- MeCpH adsorbed on Al/Sc-terminated Al3Sc(111), MeCpH: 1-methylcyclopentadiene: rev-vdW-DF2 shortest interfacial C–Sc bond, adsorbate C to surface Sc 2.39 Å, shortest interfacial C–Al bond, adsorbate C to surface Al 2.16 Å, d_max(C-C) within the adsorbate 1.54 Å
- CH3NC(CH3)NCH2 adsorbed on Sc/Si-terminated ScSi(010) (axes c < a < b): rev-vdW-DF2 (remark: the program warned about an electronic state) shortest interfacial C–Sc bond, adsorbate C to surface Sc 2.43 Å, shortest interfacial N–Sc bond, adsorbate N to surface Sc 2.12 Å, longest C–N bond in the adsorbed species 1.46 Å, internal C-C bond length of the adsorbate 1.51 Å